First-principles data

Task: estimate the transition-state theory on HSE06-D3(BJ)//r²SCAN+rVV10 result for the etch step (*N)2(*NH)SiF + HF(g) + H2O(g) → (*N)2SiF2···*NH2 + H2O(g) (HF adding across the Si-N back bond (to *NH), with H2O as the proton's relay) on β-Si₃N₄(0001) surface with 6.0 F atoms and 6.0 NH groups per nm² (1.50 nm² cell) (remark: r2SCAN+rVV10 missed its lab check on barriers).
Answer: log10 of the rate constant of crossing the barrier in s⁻¹ (from the adsorbed state, 25 °C) -14.2, log10 of the rate constant of crossing the barrier in s⁻¹ (from the adsorbed state, 250 °C) -4.0 and log10 of the rate constant of crossing the barrier in s⁻¹ (from the adsorbed state, 600 °C) 1.4